We ran r²SCAN+rVV10 on the reaction RuCpEt(CO)2 → RuC9H10O2* (in which the surface's Si-N bond parts; RuCpEt(CO)2 = dicarbonyl(cyclopentadienyl)(ethyl)ruthenium) at a full inhibitor layer of acetic acid (bound by AcOH + NH2* → C2H3O2* + NH3; 4.3 per nm²), less one molecule per cell, on a-Si3N4 with 4.3 NH2/nm² and 4.3 NH/nm² (1.16 nm² cell) (remark: one patch of a glass that a learned potential made; the slab has a lower form) and found that its Bader partial charge on the reacting Si atom in the transition-state structure is 3.18 e, its Bader partial charge on the reacting N atom in the transition-state structure is -1.65 e, its Bader partial charge on the reacting C atom in the transition-state structure is 0.99 e and its Bader partial charge on the reacting O atom in the transition-state structure is -1.29 e.
When the etch step (*O)3Si(OH) + HF(g) → (*O)3SiF + H2O(g) (HF replacing OH) on amorphous SiO2 with a surface OH concentration of 4.1 × 10¹⁴ cm⁻² (at a site where one Si atom starts bonded to O at 1.60, O at 1.63, O at 1.64, O at 1.64 Å, 1.45 nm² cell) is calculated with r²SCAN+rVV10 (remark: one patch of a glass that a learned potential made; one site of one small amorphous model; the surface is metastable, as it has a lower form), the net Bader charge on the reacting Si atom at the saddle point is 3.34 e, the net Bader charge on the reacting O atom at the saddle point is -1.37 e, the net Bader charge on the reacting F atom at the saddle point is -0.80 e and the net Bader charge on the reacting H atom at the saddle point is 0.68 e.